Simulation summary

## Ru8Ni (space group I4/mmm)
HSE06 hybrid DFT results
theoretical E_gap: 0.00 eV